Computed values

formula, space group, case, functional, remark, result
Ge2SiN4, "Cc, No. 9", -, PET-MAD-S 1.6+D3(BJ) (machine-learned potential), -, volume 10.6 Å³/atom
WVS4, "P-6m2, No. 187", "under uniaxial strain of +1% in the [1-100] direction, other dimensions fixed", DFT (PBE), -, density of states within about 0.2 eV of the Fermi level 0.273 states/eV per atom; spin polarisation near the Fermi level -44.76 %; largest spin moment on one atom 0.819 μB
CdSnO2, P21/m, at 9 GPa, PBE+D3(BJ), -, lattice constant a 5.008 Å; lattice constant b 3.310 Å; lattice constant c 7.377 Å; density 7.190 g/cm³; mean distance to the nearest neighbour 2.099 Å; shortest distance from Cd to its first shell of neighbours 2.222 Å
L12 Ni3Fe, Pm-3m, -, DFT (PBEsol), -, bulk modulus 223 GPa
Cd2SSe, R-3m, on the lattice of Sn2SSe, DFT (PBEsol), doubtful, density of states within about 0.2 eV of the Fermi level 0.155 states/eV per atom
caesium lithium yttrium chloride, "P4/mmm, No. 123", "P4/mmm site ordering, fraction of unlike pairs = 33%", DFT (PBEsol), -, energy relative to the Fm-3m order 71.49 meV/atom
Ga4NSb3, P-43m, -, DFT (PBEsol), -, bulk modulus 65 GPa
TaAl5, "P6322, No. 182", -, DFT (PBEsol), doubtful: it includes the strain energy of another functional's geometry, formation energy -0.16 eV/atom